Computed values

| Formula | Space group | experimental value | Method | Result |
|---|---|---|---|---|
| Cs2Sb2Si | Ibam, no. 72 | - | hybrid DFT (HSE06) | calculated smallest direct band-gap energy Eg,dir 1.60 eV |
| γ-BrCu | - | band gap 3.0 eV (approximate) | r2SCAN-L | calculated smallest direct band-gap energy Eg,dir 0.65 eV |
| InGa2AlO6 | Pbca | - | DFT (r2SCAN) | calculated smallest direct band-gap energy Eg,dir 2.82 eV |
| Cs3InMgSn3 | P2_12_12_1, no. 19 | - | HSEsol | calculated smallest direct band-gap energy Eg,dir 1.33 eV; calculated energy gap including spin-orbit interaction 1.29 eV; ρ 4.16 g/cm^3; energy above the convex hull of competing phases 48 meV/atom |
| F2OPt | Cmc2_1, no. 36 | - | DFT (r2SCAN) | calculated smallest direct band-gap energy Eg,dir 1.53 eV |
| ordered Cr2Se0.5S2.5 | P1, no. 1 | - | hybrid DFT (HSE06) | calculated smallest direct band-gap energy Eg,dir 1.29 eV |
| GaLiSe4Si | I222, no. 23 | - | HSEsol | calculated smallest direct band-gap energy Eg,dir 2.84 eV; calculated energy gap including spin-orbit interaction 2.68 eV; ρ 4.07 g/cm^3; energy above the convex hull of competing phases 66 meV/atom |
| Ba5O13Re2Ti2 | Cmcm, no. 63 | - | hybrid DFT (HSE06) | calculated smallest direct band-gap energy Eg,dir 1.33 eV; ρ 7.53 g/cm^3; energy above the convex hull of competing phases 19 meV/atom |